When adsorbed Sb cluster of size n = 4 on Ru(0001) (most stable flat-lying geometry) is calculated with r2SCAN+rVV10, the shortest Sb-Sb distance within the cluster is 3.17 Å, the shortest distance to a surface Ru atom is 2.60 Å, the net Bader charge on the cluster is 0.75 e, the net Hirshfeld spin moment on the cluster is 0.0 μB and the adhesion energy against the free cluster frozen in this shape (positive if bound) is 15.08 eV. When a 5-atom Sb cluster on Si(111), with one CH3 on each top Si atom (lowest heaped or upright form) is calculated with r2SCAN+rVV10, the shortest Sb-Sb distance within the cluster is 2.80 Å, the shortest distance to a surface H atom is 3.23 Å, the net Bader charge on the cluster is 0.05 e, the net Hirshfeld spin moment on the cluster is 1.0 μB and the adhesion energy against the free cluster frozen in this shape (positive if bound) is 0.50 eV.